Computed values

We ran ωB97M-V/SMD//B3LYP-D4 on Si–O bond scission in Si(OSiH₃)₂(CH₃)–OSiH₃ (low-k SiCOH cluster model) by HF together with H₃O⁺ in water (1 M pre-complexed etchant, +3 explicit H2O, associative route) (remark: this method missed its lab check) and found that its gas-phase electronic term ΔE‡_gas of the Gibbs energy of activation at 25 °C is -9.3 kJ/mol, its ΔΔG‡_solv (continuum model, 25 °C) is 14.2 kJ/mol, its zero-point correction to the Gibbs free energy barrier at 25 °C is 16.1 kJ/mol, its thermal enthalpy correction to ΔG‡ (excluding ZPE) at 25 °C is -4.6 kJ/mol and its entropic contribution (−TΔS‡) to the Gibbs free energy of activation at 25 °C is 68.9 kJ/mol.